DFT results

isotropic Eliashberg theory in PBEsol run on Y2Re3Ru (P6_3/mmc, No. 194) finished: superconducting critical temperature T_c from the isotropic Eliashberg equations = 7.7 K